Calculated properties

Task: estimate the HSE06 hybrid DFT result for Ge₃Mo₄S₁₁ (P3, no. 143).
Answer: theoretical band gap 1.61 eV